Computed values

* MnWV4 (I-4m2): PBEsol magnetic moment 0.3 μ_B/atom
* ZrV2TaN4 (P2/m): r²SCAN magnetic moment 0.5 μ_B/atom
* tetragonal CrCo₂Al (I4/mmm): r²SCAN+rVV10 magnetic moment 0.8 μ_B/atom [experimental value: CrCo2Al (Fm-3m): saturation moment per atom = 0.325 μB (low temperature compared to Tc, SQUID magnetometry)]
* kutnahorite (CaMnC₂O₆): r²SCAN+rVV10 magnetic moment 0.5 μ_B/atom
* cubic NiGe₂ (Fm3̄m), on the lattice of NiSi2: LDA magnetic moment 0.0 μ_B/atom
* cubic MoRu (Pm3̄m): PBEsol (remark: doubtful) magnetic moment 0.3 μ_B/atom
* CoNiCu (P4mm): AM05 magnetic moment 0.7 μ_B/atom
* cubic FeIr₇ (Fm3̄m), at 5 GPa: LDA (remark: not the ground state) magnetic moment 0.0 μ_B/atom
* orthorhombic FeCo₃B₂ (Fmm2): r²SCAN magnetic moment 1.1 μ_B/atom
* tetragonal Mg₂LiNi (P4/mmm), on the lattice of Mg2PdNi: r²SCAN magnetic moment 0.0 μ_B/atom
* monoclinic Sr₃Mg₂CoO₆ (C2): PBE0 magnetic moment 0.2 μ_B/atom
* rhombohedral FeAuF₆ (R3̄), on the lattice of RuAuF6: vdW-DF-C09 magnetic moment 0.4 μ_B/atom
* orthorhombic Fe₃Ni₃Zn₂C₂ (Fmmm): WC magnetic moment 0.5 μ_B/atom
* Ni2In-type MnCoGe, +2.4% biaxial strain in the (10-10) plane: AM05 magnetic moment 1.1 μ_B/atom [experimental value: unstrained MnCoGe (Ni2In type, P63/mmc): saturation moment per atom = 0.9 μB]
* rhombohedral Y₂CrN (R3̄m), +1.5% biaxial strain in the (0001) plane: r²SCAN magnetic moment 0.8 μ_B/atom
* tetragonal Ni₂AuSi (P4/mmm), on the lattice of Ni2AuGa: LDA (remark: doubtful) magnetic moment 0.0 μ_B/atom
* trigonal Mn₂FeHf₃Sb₆ (P3̄1m): r²SCAN magnetic moment 1.0 μ_B/atom
* monoclinic V₄I₃Br₅ (Cm): r²SCAN+D3(BJ) (remark: not the ground state) magnetic moment 1.0 μ_B/atom
* Mn2CoAl (F-43m), +3% biaxial strain in the (110) plane: r²SCAN+rVV10 (remark: doubtful: the run may have ended in a false, metastable or unconverged electronic or spin state) magnetic moment 2.0 μ_B/atom [experimental value: unstrained Mn2CoAl (inverse Heusler, F-43m): saturation moment per atom = 0.487 μB (arc-melted)]
* Co4Pd (C2/m): r²SCAN magnetic moment 1.6 μ_B/atom
* Cu2Sb-type MnAlGe (P4/nmm), +1% biaxial strain in the (110) plane: rev-vdW-DF2 magnetic moment 0.6 μ_B/atom [experimental value: unstrained MnAlGe (Cu2Sb type, P4/nmm): saturation moment per atom = 0.567 μB (spontaneous moment)]
* AgMnO2 (C2/m): MS-PBEl (remark: not the ground state) magnetic moment 1.0 μ_B/atom
* Cs2MoBr5 (P4/mmm): HSE06 (remark: not the ground state) magnetic moment 0.4 μ_B/atom
* TaTiMn4 (F-43m): mBEEF (remark: doubtful) magnetic moment 0.9 μ_B/atom
* trigonal TiMn₂O₆ (P3̄1m): HSE06 (remark: not the ground state) magnetic moment 0.7 μ_B/atom
* rhombohedral Mn₂InSbO₆ (R3), on the lattice of Mg2InSbO6: LDA magnetic moment 1.0 μ_B/atom
* monoclinic MnSnNi₁₀ (C2/m): PBEsol magnetic moment 0.6 μ_B/atom
* Fe6PbSi (P4/mmm): LDA magnetic moment 1.4 μ_B/atom
* cubic Fe₂CoPb (F4̄3m): revTPSS magnetic moment 1.5 μ_B/atom
* full-Heusler MnCo₂Ge, -4.5% biaxial strain in the (001) plane: PBEsol magnetic moment 1.2 μ_B/atom [experimental value: unstrained MnCo2Ge (Fm-3m): saturation moment per atom = 1.28 μB]
* trigonal Mn₈SeTe₇ (P3m1), on the lattice of Zn8SeTe7: TASK magnetic moment 2.5 μ_B/atom
* B2 NiMn, +3% uniaxial strain along [001]: r²SCAN magnetic moment 2.4 μ_B/atom